compound, symmetry, theory, total EPC strength
C49 TiSi2, Cmcm, linear response in r2SCAN, 0.20